DFT results

r2SCAN+rVV10 gives Br$_7$GeP (R3m, rhombohedral) a net spin moment of 0.0 μ_B/atom. r²SCAN predicts that BiIY$_2$ (R$\bar{3}$m, rhombohedral) has a net spin moment of 0.0 μ_B/atom. r²SCAN gives Bi$_2$Pb$_2$Sr (P$\bar{3}$m1, trigonal) a net spin moment of 0.0 μ_B/atom. r2SCAN+rVV10 gives lithium bromosodalite (Al$_3$BrLi$_4$O$_{12}$Si$_3$) a net spin moment of 0.0 μ_B/atom. r2SCAN+rVV10 gives Na3VO2F4 (P1) a net spin moment of 0.0 μ_B/atom. r²SCAN predicts that Bi$_2$S$_2$Te (R3m, rhombohedral) has a net spin moment of 0.0 μ_B/atom. r²SCAN gives Ca2OsH6 (P-3m1) a net spin moment of 0.0 μ_B/atom. r2SCAN+rVV10 predicts that ClO$_4$PbRe (Cm, monoclinic) has a net spin moment of 0.0 μ_B/atom.